Computed values

* orthorhombic nickel germanide [Pnma, no. 62], -2% uniaxial strain along [001]: r2SCAN lowest optical phonon at the zone centre (negative if imaginary) 106.2 cm⁻¹
* InKO₂ [P-3m1, no. 164]: PBEsol lowest optical phonon at the zone centre (negative if imaginary) 76.38 cm⁻¹, mean electronic relative permittivity 3.892, mean lattice thermal conductivity at 300 K 10.40 W/(m K), lattice thermal conductivity across the c axis at 300 K 12.26 W/(m K), lattice thermal conductivity along the c axis at 300 K 6.686 W/(m K), mean lattice thermal conductivity at 300 K with a single isotope of each element 10.45 W/(m K)